LaAu$_2$GaSn intermetallic (No. 129), (100) surface plane, 6.8-Å-thick slab by MACE-MPA-0 (machine-learned potential) → γ$_{surf}$ 0.78 J/m2
Pt$_4$Ni$_5$ intermetallic (No. 139), (100) surface plane, 3.9-Å-thick slab by EAM (force field) → γ$_{surf}$ 2.60 J/m2
Mg5Au6Ga (Immm), (001) surface, 20.8 Å film by MACE-MPA-0 (machine-learned potential) → γ$_{surf}$ 0.74 J/m2
Co2Ge3 (C2/c), (010) surface, 7.4 Å film by HSE06 (remark: doubtful: it includes the strain energy of another functional's geometry) → γ$_{surf}$ 1.20 J/m2
GeSi$_6$C (11$\bar{2}$0) surface (No. 160), 3.7-Å-thick slab by r2SCAN+SOC → γ$_{surf}$ 0.98 J/m2
TaAu5 (P-62m), (10-10) surface, 4.3 Å film by HSE06 (remark: doubtful: it includes the strain energy of another functional's geometry) → γ$_{surf}$ 1.39 J/m2
SnS (P4/nmm), (001) surface, 23.0 Å film by optB86b-vdW (remark: doubtful: it includes the strain energy of another functional's geometry) → γ$_{surf}$ 0.29 J/m2
Nb$_5$IrRh$_4$ intermetallic (No. 123), (101) surface plane, 8.4-Å-thick slab by PBEsol → γ$_{surf}$ 2.87 J/m2